Compound; Symmetry; Functional; Result
orthorhombic Ba2InSbTe5; Pnma; r2SCAN+rVV10; energy offset between the first and second valence bands 0.00 eV
Sc6MnAl2; P-62m; r²SCAN; "logarithmic derivative of the magnetic moment with respect to volume 1.71; K 65.4 GPa"
tetragonal O6RhSb2; P4_2/mnm; r²SCAN; "interband imaginary permittivity ε″ at 0.5 eV 6.4; interband imaginary permittivity ε″ at 0.75 eV 11; interband imaginary permittivity ε″ at 1 eV 7.8; interband imaginary permittivity ε″ at 1.25 eV 3.5; interband imaginary permittivity ε″ at 1.5 eV 3.3; interband imaginary permittivity ε″ at 2 eV 2.9"
orthorhombic CoCuS4Si; Imma; r²SCAN; "principal EFG component Vzz at the Cu site 0.63 ×10²¹ V/m²; EFG asymmetry parameter η at the Cu site 0.83; modulus of the copper nuclear quadrupole coupling e²Qq/h 3.33 MHz; maximum copper nuclear quadrupole resonance (NQR) frequency 1.85 MHz; principal EFG component Vzz at the Co site 1.18 ×10²¹ V/m²; EFG asymmetry parameter η at the Co site 0.65"
KTi2Br6; C2/m; HSE06; largest sphere-integrated Ti moment magnitude 1.24 μ_B
Ca2Pd6BiSb; C2/m; r²SCAN; "number of electrons in occupied 5s states per Sb atom 1.6; barycentre of the filled part of the Sb 5s band referenced to the Fermi energy -10.20 eV; number of electrons in occupied 5p states per Sb atom 3.6; barycentre of the filled part of the Sb 5p band referenced to the Fermi energy -3.74 eV"
monoclinic Cu4In7Y3; C2/m; r²SCAN; maximum ρλ over the transport axes 31.3 ×10⁻¹⁶ Ω m²
BaAcAlS4; P21/m; r2SCAN+rVV10; "density-of-states mass of conduction electrons 0.73 m0; effective conduction band density of states (300 K) 1.6e+19 cm^-3; energy separation between the two lowest conduction bands 1.17 eV; hole effective mass 0.71 m0; density-of-states mass md* for holes 1.8 m0; valence-band effective DOS at 300 K 6e+19 cm^-3"
rhombohedral P3SiTe4Y8; R-3m; r2SCAN+rVV10; "barycentre of the filled part of the Te 5s band referenced to the Fermi energy -12.30 eV; number of electrons in occupied 5p states per Te atom 4.6; barycentre of the filled part of the Te 5p band referenced to the Fermi energy -3.91 eV"
tetragonal Ge4In6Y11; I4/mmm; r²SCAN; "number of electrons in occupied 4d states per Y atom 2.0; barycentre of the filled part of the Y 4d band referenced to the Fermi energy -1.70 eV; number of electrons in occupied 5s states per In atom 1.1; barycentre of the filled part of the In 5s band referenced to the Fermi energy -5.49 eV; number of electrons in occupied 5p states per In atom 2.4; barycentre of the filled part of the In 5p band referenced to the Fermi energy -1.86 eV"
monoclinic La5O12Os2; C2/m; r²SCAN; "density-of-states mass of conduction electrons 8.1 m0; effective conduction band density of states (300 K) 5.8e+20 cm^-3; energy offset of the next same-spin conduction band 0.20 eV; hole effective mass 7.0 m0; density-of-states mass md* for holes 5.6 m0; valence-band effective DOS at 300 K 3.3e+20 cm^-3"
trigonal Ta4Ti2W3; P-3m1; r²SCAN; "⟨V_Bader⟩(Ti) 10.6 Å³; ⟨V_Bader⟩(Ta) 17.1 Å³; ⟨V_Bader⟩(W) 20.9 Å³"
Ba2Y2Zn8O13; Cm; r2SCAN shifted to the HSE06 gap; "n (λ = 589 nm, E at 39° to a) 1.94; refractive index along the b axis at 589 nm 1.95; n at 589 nm along the indicatrix axis 38° from the crystallographic c axis 1.96"
orthorhombic Sn2Y3Zn9; Immm; r²SCAN; "first-neighbor distance r(Zn–Zn) 2.42 angstrom; distance between the nearest zinc and tin atoms 2.66 angstrom; distance between the nearest yttrium and zinc atoms 3.04 angstrom"
USnTe4; Cmc21; r2SCAN+rVV10 shifted to the HSE06 gap; "RI (long-wavelength limit) 3.89; optical dielectric constant 15.1; n at 589 nm 4.44; long-wavelength birefringence 1.023; birefringence (λ = 589 nm) 1.816; E_onset (direct absorption, α = 1/μm) 1.22 eV"
hexagonal Ga3Ge2La3Ni; P-62m; r²SCAN; "elastic modulus c11 88.0 GPa; elastic modulus c12 61.4 GPa; elastic modulus c13 54.1 GPa; elastic modulus c33 147 GPa; elastic modulus c44 63.4 GPa"
monoclinic Cl6Cu2HgNa; C2/c; r2SCAN+U+rVV10; "principal EFG component Vzz at the Na site -0.45 ×10²¹ V/m²; EFG asymmetry parameter η at the Na site 0.38; modulus of the sodium nuclear quadrupole coupling e²Qq/h 1.13 MHz; maximum sodium nuclear quadrupole resonance (NQR) frequency 0.581 MHz; principal EFG component Vzz at the Cu site -9.66 ×10²¹ V/m²; EFG asymmetry parameter η at the Cu site 0.90"
monoclinic C13H16O5; C2; r2SCAN+rVV10; calculated Eg^dir 4.15 eV
monoclinic Cu2(CH4N2S)(CN)2; P2_1; r²SCAN; "number of electrons in occupied 3d states per Cu atom 9.7; mean energy of the filled copper 3d states measured from the valence band edge -1.53 eV; number of electrons in occupied 2p states per C atom 2.4; mean energy of the filled carbon 2p states measured from the valence band edge -5.13 eV; number of electrons in occupied 2p states per N atom 3.9; mean energy of the filled nitrogen 2p states measured from the valence band edge -5.89 eV"
Sc2IBr2; C2/m; r2SCAN+rVV10; volume 30.0 Å³ per atom
tetragonal Pd5Sc4Sr; P4/mmm; r²SCAN; "reflectance at 450 nm 31 %; reflectance at 550 nm 44 %; reflectance at 633 nm 56 %; reflectance at 650 nm 60 %"
hexagonal Mg3Pt2Sn2; P6_3/mmc; r²SCAN; "Drude plasma frequency 5.01 eV; square root of the mean-square Fermi velocity 8.22 ×10⁵ m/s; ρλ 16.7 ×10⁻¹⁶ Ω m²; minimum plasma energy ħω_p 3.84 eV; largest principal value of ωp 5.50 eV; ρ × λ (best axis) 14.0 ×10⁻¹⁶ Ω m²"
ZrNiCuAl; P-3m1; r²SCAN; bulk modulus 148 GPa
KNa5Br6; C2/m; HSE06; "calculated Eg^dir 5.43 eV; calculated band gap in the presence of spin-orbit coupling 5.26 eV; calculated minimum direct band gap with spin-orbit coupling 5.26 eV"